Calculated properties

A bismuth substitutional on vanadium in divanadium nitride [P$\bar{3}$1m, no. 162] was studied in RPBE on r2SCAN geometries (remark: not checked against measurements), where its solution energy of Bi relative to bulk Bi and bulk V equals 6.36 eV. Fe on N's site in Ti2CN [I41/amd] (an ordered alloy) was studied in DFT (r2SCAN) (remark: not checked against measurements), where its solution energy of Fe relative to bulk Fe and N$_2$ equals 7.49 eV.